Calculations on W on Zr's site in monoclinic ZrO2 (P21/c) (charge -1, spin 3/2, about C1 symmetry, nucleus: O with 3 Zr at 2.13 to 2.28 Å and 1 W at 2.20 Å, 2.2 Å from the atom with the most spin) with r2SCAN on HSE06 geometries (remark: in a test radical the isotropic part was over 25% off the all-electron value) yield an isotropic ¹⁷O HFCC of -5.42 MHz and an axial component of the ¹⁷O hyperfine tensor, (A∥ − A_iso)/2 of 1.40 MHz. Calculations on a pair made of barium on the hafnium site and tungsten on the hafnium site in monoclinic HfO2 (P2_1/c) (charge +1, spin 1/2, about C1 symmetry, nucleus: O with 1 O at 2.03 Å and 4 Hf at 2.15 to 2.79 Å, with the most spin) with DD-PBE0 on HSE06 geometries (remark: a lower, rearranged state exists) yield an isotropic ¹⁷O HFCC of -76.6 MHz, an axial component of the ¹⁷O hyperfine tensor, (A∥ − A_iso)/2 of -89.2 MHz, a ¹⁷O quadrupole coupling constant of -7.47 MHz and an atomic spin population (Voronoi partitioning) of 0.540 electrons. Calculations on a pair made of zinc on the aluminum site and a vacancy on the aluminum sublattice in sapphire (Al2O3) (charge -1, spin 3/2, about C1 symmetry, nucleus: O with 3 Al at 1.82 to 2.01 Å and 1 Zn at 2.13 Å, 5.6 Å from the atom with the most spin) with r2SCAN on HSE06 geometries (remark: the ground state is unsure; in a test radical the isotropic part was over 25% off the all-electron value) yield an isotropic ¹⁷O HFCC of -9.21 MHz and an axial component of the ¹⁷O hyperfine tensor, (A∥ − A_iso)/2 of -6.08 MHz.